Computed values

Formula, Space group, Case, Method, Remark, Result
ordered MgGa1.75Al0.25SnN4, I-4, -, r2SCANh, -, theoretical electronic band gap Eg with SOC included 2.48 eV; density 5.49 g/cc; E_compound − E_competing phases 48 meV atom⁻¹
Fe2Ni3, C2/m, (11-2) surface, "PET-MAD, on structures that it relaxed and DFT didn't", "on (11−2), next to Fe and Ni", MLIP energy of adjacent coadsorbed H2 fragments (MLIP-relaxed structures) -1.61 eV
Ga2Cu3Pd3, P-4m2, -, r²SCAN, -, G 51 GPa; modulus of elasticity 138 GPa
Sr2BaI6, C2/c, -, r2SCAN+rVV10, -, position of the hole polaron level relative to the valence band edge 1.96 eV; hole self-trapping energy 0.695 eV
Bi4CsSe7, C2/m, -, r²SCAN, -, theoretical Eg 1.2 eV
Sn2CdAs2(103) surface, I41/amd, -, r2SCAN+rVV10, -, E_surf 0.5 J/m^2
ZrCuKS3(001) surface, Cmcm, -, r2SCAN+rVV10, -, E_surf 0.7 J/m^2
GaY2P, Cmcm, "neutral V_Ga, under gallium-rich conditions", r²SCAN, -, defect formation enthalpy ΔHf 2.3 eV
BeMgTe2, I-42d, -, HSE, -, theoretical Eg^dir 2.90 eV; theoretical electronic band gap Eg with SOC included 2.62 eV
MoTaO4, Cmmm, -, r2SCAN+U, -, G 87 GPa; modulus of elasticity 231 GPa
Mn2Sr2O5, Pbam, -, r2SCAN+U+rVV10, -, theoretical Eg^dir 1.98 eV
diopside (MgCaSi2O6), -, -, HSE, -, theoretical Eg 7.1 eV